Computed values

crystal; space group; system; theory; result
ScOBr; Pmmn; sheet, 3 layers; HSE06+D3(BJ); computed band-gap energy 4.80 eV
intermetallic MgRhZn (001); I4/mmm; 20.4 Å thick film; PET-OMat-S (machine-learned potential); surface energy 0.70 J/m^2